Simulation summary

[PET-OMAD-S (machine-learned potential)] In₅P₂Bi₂Sb in C2: formation enthalpy = 0.0 eV/atom
[r2SCAN meta-GGA] MnVB₆ in Cm: formation enthalpy = -0.3 eV/atom
[r2SCAN meta-GGA] t-LaVO₄, uniaxial strain ε = +1% along [100] (remark: doubtful): directionally averaged hole effective mass (harmonic mean) = 1.558 m0
[LAK] Ga₂CrTeO₈ in Cmmm: theoretical band gap E_g = 0.5 eV
[HISS] Ti₆SnBi₂ in P6̄2m: cell volume per atom = 19 Å³ per atom
[GGA-PBEsol] RhCo₃Ni₂Ga₆ in I4/mmm, with the lattice vectors of RhCo₃Ni₂Al₆: D(E) averaged from about 0.4 eV below to about 0.4 eV above E_F = 0.580 states/eV per atom, spin polarization ratio near the Fermi energy = -3.11 %
[HSE06 hybrid DFT] AuAl₃In₂Se₈ in P4̄, with the lattice vectors of AgAl₃In₂Se₈: theoretical minimum direct band gap = 1.676 eV, median optical transition energy = 6.200 eV
[PET-MAD-S 1.6 (machine-learned potential)] SnTe in P6₃/mmc: relative energy E_rel (reference: I4/mmm structure) = 25.46 meV per atom
[TM] BF₂ in P2₁/c: theoretical minimum direct band gap = 5.149 eV
[GGA-PBEsol] Ru₂NiCuAl₂ in P4mm: formation enthalpy = -0.3 eV/atom
[r2SCAN+rVV10] ZnSnSi₂O₆ in R3̄: cell volume per atom = 12 Å³ per atom
[PET-OMat-S (machine-learned potential)] Al7P6Sb in R3m: Hill shear modulus = 42.28 GPa, Hill-averaged Young's modulus = 106.8 GPa, c11 = 134.8 GPa, c12 = 47.33 GPa, c13 = 38.80 GPa, c33 = 155.1 GPa